Calculated properties

[TPSS] orthorhombic vanadium iridium oxide (VIrO₄) (space group Cmmm), on the lattice of RuIrO4: electronic DOS in a window of about ±0.2 eV centered on the Fermi energy = 0.590 states/eV per atom, spin polarisation near the Fermi level = 43.15 %, maximum local spin moment = 0.920 μB
[DFT (r2SCAN)] LuPd2Ag (space group P4/mmm): electronic DOS in a window of about ±0.2 eV centered on the Fermi energy = 0.415 states/eV per atom, average Fermi velocity = 3.019 10⁵ m/s
[LAK] tetragonal Hf-Ir-Cu compound Hf₃Ir₂Cu (space group P4/mmm): electronic DOS in a window of about ±0.2 eV centered on the Fermi energy = 0.593 states/eV per atom
[TM] rhombohedral Ba-Pd-Cu-Ga compound BaPdCuGa (space group R3m), -1.5% biaxial strain in the (0001) plane: electronic DOS in a window of about ±0.2 eV centered on the Fermi energy = 0.647 states/eV per atom, average Fermi velocity = 5.003 10⁵ m/s, mean biaxial stress (tension positive) = -2.583 GPa
[WC] full-Heusler TiCo₂Ge: electronic DOS in a window of about ±0.2 eV centered on the Fermi energy = 0.352 states/eV per atom, average Fermi velocity = 2.843 10⁵ m/s, spin polarisation near the Fermi level = 47.17 %, maximum local spin moment = 1.017 μB
[DFT-PBEsol] Sc3AgIn2 (space group P4/mmm): electronic DOS in a window of about ±0.2 eV centered on the Fermi energy = 0.858 states/eV per atom, free-carrier plasma energy averaged over all directions = 3.003 eV, basal-plane Drude plasma energy ħω_p = 2.985 eV, Drude ħω_p (c-axis component) = 3.037 eV, (ρλ)_avg over directions = 17.40 10⁻¹⁶ Ω m², ρλ figure of merit for basal-plane transport = 18.48 10⁻¹⁶ Ω m²
[hybrid DFT (HSE06)] A15 V3Au (space group Pm-3n): electronic DOS in a window of about ±0.2 eV centered on the Fermi energy = 0.946 states/eV per atom
[DFT (r2SCAN)] trigonal CV₂ (space group P3̄m1), -1.2% uniaxial strain along [11-20]: electronic DOS in a window of about ±0.2 eV centered on the Fermi energy = 0.408 states/eV per atom, strain-induced change in total energy = 1.800 meV per atom, uniaxial stress (tension positive) = -4.564 GPa
[rSCAN] VAl (space group Cmcm): electronic DOS in a window of about ±0.2 eV centered on the Fermi energy = 0.570 states/eV per atom, average Fermi velocity = 3.284 10⁵ m/s
[DFT (r2SCAN)] Zn4NiAu (space group P4/mmm): electronic DOS in a window of about ±0.2 eV centered on the Fermi energy = 0.285 states/eV per atom, elastic stiffness coefficient c11 = 135.8 GPa, elastic stiffness coefficient c12 = 142.2 GPa, elastic stiffness coefficient c13 = 112.3 GPa, elastic stiffness coefficient c33 = 166.4 GPa, elastic stiffness coefficient c44 = 71.48 GPa
[PBEsol+U+SOC] tetragonal europium iron cobalt phosphide (EuFeCoP₂) (space group I4̄m2): electronic DOS in a window of about ±0.2 eV centered on the Fermi energy = 0.515 states/eV per atom, maximum local spin moment = 6.653 μB, magnitude of the largest atomic orbital magnetic moment = 0.102 μB
[hybrid DFT (HSE06)] VW2CN2 (space group C2), at 15 GPa: electronic DOS in a window of about ±0.2 eV centered on the Fermi energy = 0.271 states/eV per atom
[hybrid DFT (HSE06)] trigonal Al₃BP₃Sb (space group P3m1), at 4 GPa: electronic DOS in a window of about ±0.2 eV centered on the Fermi energy = 0.103 states/eV per atom
[TM] tetragonal Zr-Ga-Cd compound ZrGaCd₂ (space group I4/mmm), on the lattice of ZrGaTl2: electronic DOS in a window of about ±0.2 eV centered on the Fermi energy = 0.860 states/eV per atom, average Fermi velocity = 4.097 10⁵ m/s
[AM05] tetragonal CaAgSiGe₂ (space group I4mm): electronic DOS in a window of about ±0.2 eV centered on the Fermi energy = 0.248 states/eV per atom
[optB88-vdW] rhombohedral Mo₂Si₃C₅ (space group R3m), -0.5% uniaxial strain along [0001]: electronic DOS in a window of about ±0.2 eV centered on the Fermi energy = 0.336 states/eV per atom
[hybrid DFT (HSE06)] hexagonal Y-Au compound YAu (space group P6₃/mmc): electronic DOS in a window of about ±0.2 eV centered on the Fermi energy = 0.570 states/eV per atom
[DFT (LDA)] triclinic silver tin fluoride (AgSnF₆) (space group P1̄), +3% biaxial strain in the (001) plane: electronic DOS in a window of about ±0.2 eV centered on the Fermi energy = 1.167 states/eV per atom
[r2SCAN+D3(BJ)-ATM] tetragonal ruthenium zinc aluminum germanide (Ru₄Zn₂AlGe) (space group P4/mmm): electronic DOS in a window of about ±0.2 eV centered on the Fermi energy = 0.993 states/eV per atom
[WC] orthorhombic NiTe₂ (nickel ditelluride) (space group Pnnm): electronic DOS in a window of about ±0.2 eV centered on the Fermi energy = 0.610 states/eV per atom
[DFT (LDA)] orthorhombic In₅N₄As (space group Imm2): electronic DOS in a window of about ±0.2 eV centered on the Fermi energy = 0.098 states/eV per atom
[TM] cubic Mo-Rh compound Mo₃Rh (space group Pm3̄n): electronic DOS in a window of about ±0.2 eV centered on the Fermi energy = 1.329 states/eV per atom
[DFT (LDA)] tetragonal Hf-Zr-Sn compound HfZrSn (space group I4mm), on the lattice of HfNbSn: electronic DOS in a window of about ±0.2 eV centered on the Fermi energy = 0.728 states/eV per atom, average Fermi velocity = 3.132 10⁵ m/s
[optB88-vdW] Ta2PdAu3 (space group P4mm): electronic DOS in a window of about ±0.2 eV centered on the Fermi energy = 0.662 states/eV per atom
[PBEsol+SOC] WCo2Cu (space group I4/mmm): electronic DOS in a window of about ±0.2 eV centered on the Fermi energy = 0.568 states/eV per atom
[rMS-RPBEl] monoclinic ZrTi₃Si₂Ge₂ (space group Pm): electronic DOS in a window of about ±0.2 eV centered on the Fermi energy = 0.368 states/eV per atom
[HISS+SOC] orthorhombic Ba-Ag-Zn-Ga compound BaAgZn₂Ga (space group Imm2), at 2 GPa: electronic DOS in a window of about ±0.2 eV centered on the Fermi energy = 0.328 states/eV per atom
[r2SCAN+SOC] tetragonal titanium nickel hydride (Ti₂NiH₂) (space group I4/mmm): electronic DOS in a window of about ±0.2 eV centered on the Fermi energy = 0.881 states/eV per atom
[LAK] Pt5Al (space group P4/mmm): electronic DOS in a window of about ±0.2 eV centered on the Fermi energy = 1.070 states/eV per atom
[MS-B86bl] rhombohedral copper zinc oxide (Cu₂Zn₃O₅) (space group R3m): electronic DOS in a window of about ±0.2 eV centered on the Fermi energy = 0.541 states/eV per atom
[hybrid DFT (HSE06)] hexagonal Be (beryllium) (space group P6₃/mmc): electronic DOS in a window of about ±0.2 eV centered on the Fermi energy = 0.053 states/eV per atom
[hybrid DFT (HSE06)] tetragonal lanthanum copper zinc germanide (LaCuZnGe₂) (space group I4̄m2): electronic DOS in a window of about ±0.2 eV centered on the Fermi energy = 0.282 states/eV per atom